{"compound": "In5N2AsSb2", "space_group": "Cm", "system": "(010) surface, 6.0 Å film", "method": "r2SCAN meta-GGA", "theoretical band gap Eg [eV]": 0.66}
{"compound": "Al3InP2Sb2", "space_group": "P3m1", "system": "(11-20) surface, 4.2 Å film", "method": "r2SCAN meta-GGA", "theoretical band gap Eg [eV]": 2.03}